a free-standing (101) film of 6 cation layers cut from rutile (P42/mnm) TiO2, 2×1 cell, with 1 × (3 O replaced by 2 N) on each face per 50 Å² cell by r²SCAN+rVV10 (remark: not checked against measurements) → change from the bulk in the spacing between cation layers 1 and 2 (counted from the surface, mean of both faces) -3.6 %, change from the bulk in the spacing between cation layers 2 and 3 (counted from the surface, mean of both faces) -2.2 %, change from the bulk in the spacing between cation layers 3 and 4 (counted from the surface, mean of both faces) 2.2 %
antipolar o-Hf$_{0.5}$Zr$_{0.5}$O$_{2}$ (100) film (Pbca, freestanding, 6 cation layers thick), hkl relative to a 10.0 Å × 5.2 Å × 5.1 Å cell, alternating Hf and Zr cation planes, each surface covered with 1 NH$_{3}$ per 27 Å² cell by r²SCAN+rVV10 (remark: not checked against measurements) → change from the bulk in the spacing between cation layers 1 and 2 (counted from the surface, mean of both faces) -1.8 %, change from the bulk in the spacing between cation layers 2 and 3 (counted from the surface, mean of both faces) 0.1 %, change from the bulk in the spacing between cation layers 3 and 4 (counted from the surface, mean of both faces) -0.2 %
unsupported 10-cation-layer (111) slab cleaved from ferroelectric o-HfO$_{2}$ (Pca21), polar c axis, 45 Å² surface cell with 4 H$_{2}$O adsorbed per face and 1 H⁺ moved from the P+ face to the P− face by r²SCAN+rVV10 (remark: not checked against measurements) → change from the bulk in the spacing between cation layers 1 and 2 (counted from the polarization's positive face) 0.1 %, change from the bulk in the spacing between cation layers 2 and 3 (counted from the polarization's positive face) 0.0 %, change from the bulk in the spacing between cation layers 3 and 4 (counted from the polarization's positive face) 0.0 %, change from the bulk in the spacing between cation layers 4 and 5 (counted from the polarization's positive face) 0.0 %, change from the bulk in the spacing between cation layers 5 and 6 (counted from the polarization's positive face) 0.0 %, change from the bulk in the spacing between cation layers 6 and 7 (counted from the polarization's positive face) 0.0 %
free-standing α-PbO$_{2}$-type (Pbcn) GeO$_{2}$(100) slab with 6 cation layers, indexed with a = 4.3 Å, b = 5.3 Å, c = 4.8 Å, coverage of 3 H$_{2}$O per 25 Å² on each surface by r²SCAN+rVV10 (remark: not checked against measurements; some molecules are loosely bound and turn easily; sensitive to the arrangement of H) → change from the bulk in the spacing between cation layers 1 and 2 (counted from the face with the higher vacuum level) 0.5 %, change from the bulk in the spacing between cation layers 2 and 3 (counted from the face with the higher vacuum level) -0.1 %, change from the bulk in the spacing between cation layers 3 and 4 (counted from the face with the higher vacuum level) 0.0 %, change from the bulk in the spacing between cation layers 4 and 5 (counted from the face with the higher vacuum level) -0.1 %, change from the bulk in the spacing between cation layers 5 and 6 (counted from the face with the higher vacuum level) 0.5 %